DFT results

Fe3TiHfAs2 (No. 160), 1 + 1 superlattice; r2SCAN meta-GGA; theoretical band gap: 0.82 eV
InB2 (P6/mmm); DFT (PBEsol); theoretical band gap: 0.00 eV